{"formula": "the gas-phase ligand exchange Rh(CH3)3F3 + Al(CH3)3 → Rh(CH3)4F2 + Al(CH3)2F", "xc": "ωB97X-D3(BJ)", "remark": "a species has a lower, rearranged form", "interatomic distance R(Rh-C) of the newly created bond in the first product [Å]": 2.10, "Mayer bond order of the new Rh-C bond in the first product": 0.90, "Hirshfeld charge of Rh in the first product [e]": 0.62}
{"formula": "amorphous Ga-Zn oxide (Ga:Zn = 1:2)", "case": "Zn atom (bonded to 4 O; 2.94 Å from the defect) at an O vacancy with one H 3.9 Å away (charge -1; as H on metal; the missing O was bonded to 4 Zn; the metals nearest to the vacant site are Zn at 1.6 Å, Zn at 1.8 Å, Zn at 1.9 Å, Zn at 2.1 Å and Zn at 2.9 Å)", "xc": "DFT (r2SCAN)", "remark": "such values missed their lab check; a learned potential made the glass; it may ionize in a larger cell; metals trap two of the electrons, and in HSE06 such forms are almost never as stable as charge +1", "⁶⁷Zn quadrupolar coupling constant C_Q [MHz]": 18.8, "electric-field-gradient (EFG) asymmetry η": 0.64}
{"formula": "cubic indium oxide", "case": "C_O–H_i pair, net spin 0 μB at charge +3 and 1 μB at charge +2, in a metastable form at charge +3", "xc": "DD-r²SCAN + one-dimensional multiphonon theory with HSE06 coupling", "remark": "it has rearranged away from the named sites; one charge is never the lowest (negative U); from an extrapolated curve; other routes probably dominate; such values missed their lab check badly, and real capture can be far faster", "direct multiphonon electron capture cross-section at room temperature, charge state +3 [cm²]": 8.6e-16}
{"formula": "gallium zinc oxide (amorphous, 5 Ga per 1 Zn)", "case": "Ga atom (bonded to 6 O; 3.35 Å from the defect) at interstitial H (charge -1; as H on metal; nearest metals Ga at 1.5 Å, Zn at 2.2 Å, Ga at 2.7 Å, Ga at 3.0 Å and Ga at 3.3 Å)", "xc": "LAK on r²SCAN geometries", "remark": "such values missed their lab check; a learned potential made the glass; usually not the lowest form at this charge; includes a lasting rearrangement of the glass", "gallium-71 quadrupolar coupling C_Q [MHz]": 23.9}
{"formula": "a shorted capacitor of polar (Pca21) HfO2 (001) between Si-ended CoSi2(001) electrodes", "case": "8 cation planes thick, fluorite-type CoSi2 strained to fit the film, abrupt single-domain model, polarization counted from cubic fluorite", "xc": "PBEsol with a finer k-mesh on r²SCAN+rVV10 geometries", "remark": "the same calculation in r2SCAN+rVV10 missed its lab check; the electrode is strained by up to 5.6%; includes any change in the interface's bonding", "change in electron Schottky barrier height on polarization reversal (P away from minus toward the electrode) [eV]": -0.01}
{"formula": "cubic indium phosphide", "sg": "F-43m", "case": "Ga_i diffusion, path: the lowest for long-range travel, charge +1", "xc": "hybrid DFT (HSE06)", "remark": "the same calculation in r2SCAN missed its lab check", "activation volume for migration (positive when the barrier increases with pressure) [Å^3]": 2.6, "strain derivative of the migration barrier for biaxial strain in the (001) plane (tensile positive) [meV/%]": -10, "(∂Em/∂ε)_min over orientations, uniaxial stress along [110], tension positive [meV/%]": -40, "maximum strain derivative of the migration barrier over orientations, uniaxial stress along [110] (tensile strain positive) [meV/%]": 30}
{"formula": "(001)Si/Si3N4 structure", "case": "Si atom (bonded to 4 Si at 2.36 to 2.60 Å; 2.2 Å from the defect's centre; 7.9 Å into the Si from the other interface) at a Si vacancy (charge -2; 9.3 Å into the Si from the interface) in a stack", "xc": "HSE06 ΔSCF", "remark": "atoms' shifts narrowly missed their lab check; one small model of the interface; the frozen core made Si's shifts 12% too large in test molecules", "Si 2p CLS vs. the average BE inside defect-free Si [eV]": -0.90}
{"formula": "gaseous Hf(NMe2)3(OSiH3)⁻", "case": "doublet, anion of: tris(dimethylamido)(siloxo)hafnium", "xc": "ωB97X-D3(BJ)", "remark": "the ion is at best metastable", "zero-point vibrational energy [eV]": 7.414}
{"formula": "(110)-oriented germanium in which every top surface atom carries one H atom", "case": "etch step (*Ge)(*GeH)2GeBr + HBr(g) → (*Ge)(*GeH)GeBr2 + *GeH2 (HBr breaking the Ge-Ge chain bond), 1.36 nm² cell", "xc": "HSE06-D3(BJ)//r²SCAN+rVV10", "remark": "its k-points omit Γ, so the gap may be too wide", "calculated band gap of the thin slab before the reaction step, including surface states [eV]": 2.46, "vacuum-referenced highest occupied eigenvalue of the slab prior to the step [eV]": -5.37, "slab LUMO energy vs. vacuum before the reaction step [eV]": -2.92, "calculated HOMO–LUMO gap of the thin slab after the step (including surface states, any gaseous product removed) [eV]": 1.84, "vacuum-aligned highest occupied level of the product slab, free of gaseous products [eV]": -5.57, "lowest unoccupied energy level of the slab relative to vacuum after the reaction step and removal of any gaseous product [eV]": -3.73}
{"formula": "Si(100)-2×1 with the dangling bond of every dimer atom saturated by one H", "case": "etch step (*Si)2(*SiH)Si(NH2) + HCl(g) → (*Si)2SiCl(NH2) + *SiH2 (HCl breaking the Si-Si dimer bond), 1.18 nm² cell", "xc": "transition-state theory on HSE06-D3(BJ)//r²SCAN+rVV10", "remark": "r2SCAN+rVV10 missed its lab check on barriers; a higher saddle may lie on the way", "log10 of the elementary-step rate per free surface site in s⁻¹ from the gas at p = 1 Torr and T = 25 °C": -11.7, "log10 of the elementary-step rate per free surface site in s⁻¹ from the gas at p = 1 Torr and T = 250 °C": -5.6, "log10 of the elementary-step rate per free surface site in s⁻¹ from the gas at p = 1 Torr and T = 600 °C": -2.2}
{"formula": "Si dangling bond (backed by three O) with added SH near the interface of SiO2 on Si(110)", "case": "4.3 Å into the amorphous SiO2 from interface 2", "xc": "hybrid DFT (HSE06)", "remark": "one site in one model; shallow levels aren't counted; a lower structure may be missing", "stable charge q for EV ≤ EF ≤ EC of Si [e]": 0.00}
{"formula": "the reaction Al(N(CH3)2)(EtCp)* → Al(EtCp)* + N(CH3)2* on Al-terminated NiAl(100)", "xc": "harmonic transition-state theory on RPBE//rev-vdW-DF2", "remark": "an adsorbate's ring lies on the surface, and has nearly left its metal", "lg(k_fwd/s⁻¹) at 200 °C": 2.7, "lg(k_fwd/s⁻¹) at 300 °C": 4.6, "lg(k_fwd/s⁻¹) at 400 °C": 5.9, "log10 kb (s⁻¹ per site, unit coverages) at 300 °C": 4.4}
{"formula": "pristine W(110) slab", "case": "band of the C-O stretch of O bonded to C and W (one mode per cell) at the reacting site after the step Mo(CO)6 → Mo(CO)5* + CO*, 1.1 nm² cell", "xc": "r²SCAN+rVV10", "remark": "not checked against measurements; the product may have lower forms", "per-cell infrared absorption intensity for light polarized normal to the surface [km/mol]": 5.0}
{"formula": "one adsorbed Au atom on an Zn(0001) substrate", "xc": "transition-state theory on RPBE with r²SCAN+rVV10's prefactor", "remark": "the same calculation in r2SCAN+rVV10 missed its lab check on barriers", "rate constant k_hop(25 °C) per path, easiest direction [s⁻¹]": 1.4e+10, "rate constant k_hop(100 °C) per path, easiest direction [s⁻¹]": 3.5e+10}
{"formula": "formation of Al(CH3CH(CH2)CH3)2Cl* and RuCl(CO)3* from Al(CH3CH(CH2)CH3)2* and RuCl2(CO)3* on the Al/Ru termination of RuAl(110)", "xc": "r²SCAN+rVV10//rev-vdW-DF2", "remark": "the same calculation in rev-vdW-DF2 missed its lab check; the saddle has no imaginary mode on a rigid slab; the slab's lower magnetic state isn't used", "activation barrier from reactants adsorbed at infinite separation [eV]": 0.22}
{"formula": "tantalum hemicarbide (Ta2C)", "sg": "P-3m1", "case": "Ga_Ta, rich limits set by the pure elements or spontaneous vacancies, ignoring other compounds", "xc": "optB86b-vdW on r²SCAN geometries", "remark": "not checked against measurements", "solution energy of Ga under Ta-rich conditions, relative to bulk Ga [eV]": 2.70, "solution energy of Ga under C-rich conditions, relative to bulk Ga [eV]": 1.70}
{"formula": "zinc-blende gallium phosphide", "sg": "F-43m", "case": "Mg_Ga–V_P pair, charge +1, spin 1/2, about C3v symmetry", "xc": "hybrid DFT (HSE06)", "remark": "this charge is never the stable one", "spin population summed over all Ga atoms [electrons]": 0.63, "spin population summed over all Mg atoms [electrons]": 0.15, "spin population summed over all P atoms [electrons]": 0.22}
{"formula": "beta-Ga2O3", "sg": "C2/m", "case": "P on O's site, on the O site with 3 Ga neighbours at a mean 1.91 Å, net spin 1 μB at charge 0 and 0 μB at charge -1", "xc": "HISS", "remark": "one charge is never the lowest (negative U); such values missed their lab check", "relaxation energy in charge state 0, from the equilibrium geometry of charge state -1 [eV]": 1.22, "mean number of phonons emitted (Huang–Rhys factor) on relaxing in charge state 0 from the charge -1 geometry": 38, "effective vibrational quantum ħΩ at charge 0 along the generalized coordinate Q between charge states 0 and -1 [meV]": 27, "relaxation energy in charge state -1, from the equilibrium geometry of charge state 0 [eV]": 1.23, "mean number of phonons emitted (Huang–Rhys factor) on relaxing in charge state -1 from the charge 0 geometry": 36, "effective vibrational quantum ħΩ at charge -1 along the generalized coordinate Q between charge states 0 and -1 [meV]": 29}
{"formula": "Ni3Al", "sg": "Pm-3m", "case": "randomly placed interstitial O atoms, 5.8 per 100 lattice sites, begun with parallel moments", "xc": "DFT (PBEsol)", "remark": "any ferromagnetism of this host is weak, and may not be real", "density of states at the Fermi level [states/(eV atom)]": 0.96}
{"formula": "AlGa7As8", "sg": "F-43m", "case": "N_i, an ordered alloy", "xc": "hybrid DFT (HSE06)", "remark": "a lower state may be missing; spin-orbit coupling matters here, and is left out; this method missed its lab check", "acceptor level (1-/0) above Ev [eV]": 1.07, "acceptor level (1-/0) below Ec [eV]": 0.41}
{"formula": "BN", "sg": "F-43m", "case": "Be on B's site next to interstitial H, charge -1, spin 1/2, about C3v symmetry", "xc": "DD-PBE0 on HSE06 geometries", "remark": "this charge is never the stable one", "spin population summed over all B atoms [electrons]": 0.14, "spin population summed over all Be atoms [electrons]": 0.01, "spin population summed over all H atoms [electrons]": 0.47, "spin population summed over all N atoms [electrons]": 0.38}
{"formula": "N-decorated O vacancy near the interface of amorphous Al2O3 on amorphous InGaZnO4", "case": "0.4 Å into the amorphous Al2O3 from interface 2", "xc": "hybrid DFT (HSE06)", "remark": "one site in one model; includes a wider rearrangement of the stack; an unsure charge correction; this method missed its lab check", "ε(+5/+4) − E_VBM, a-InGaZnO4 [eV]": 1.21}
{"formula": "hexagonal germanium dioxide", "case": "As_i diffusion, path: the lowest for long-range travel, charge -1", "xc": "hybrid DFT (HSE06)", "remark": "not checked against measurements", "diffusion energy barrier [eV]": 1.39}
{"formula": "ZnInGaO4", "sg": "R3m", "case": "Ir on Zn's site, ordered model, charge +3, no free-carrier scattering, 1e20 defects/cm³", "xc": "r²SCAN + T-matrix and Boltzmann transport", "remark": "this method missed its lab check on dopants that give free carriers; the real, disordered material conducts heat much less well", "average phonon-defect relaxation rate 1/τ at 0.5 THz, mass mismatch only [ns⁻¹]": 0.022, "average phonon-defect relaxation rate 1/τ at 1 THz, mass mismatch only [ns⁻¹]": 0.47, "average phonon-defect relaxation rate 1/τ at 1.5 THz, mass mismatch only [ns⁻¹]": 4.7, "average phonon-defect relaxation rate 1/τ at 2 THz, mass mismatch only [ns⁻¹]": 54, "average phonon-defect relaxation rate 1/τ at 3 THz, mass mismatch only [ns⁻¹]": 43, "average phonon-defect relaxation rate 1/τ at 4 THz, mass mismatch only [ns⁻¹]": 44}